DFT results

TaO$_{2}$H in R3m by GW (G₀W₀@HSE06) => calculated band gap 4.78 eV